First-principles data

A Zn interstitial (Zn_i) in diamond-cubic Ge in Fd-3m (at the measured lattice, charge +1, spin 1/2, about Td symmetry, nucleus: Ge with 4 Ge at 2.45 Å, 7.36 Å from the atom with the most spin, mean of 4 alike) was studied in PBEsol on HSE06 geometries (remark: probably depends on the cell's size; the isotropic part lacks core polarization), where its ⁷³Ge isotropic HF parameter a equals -2.31 MHz and its ⁷³Ge anisotropic hf coupling A_aniso (A∥ = A_iso + 2A_aniso) equals -0.03 MHz.